Computed values

DFT-PBEsol predicts that orthorhombic ordered Zr$_{0.25}$Ti$_{0.75}$Si (space group Pmm2) has an average volume per atom of 15.2 Å3/atom.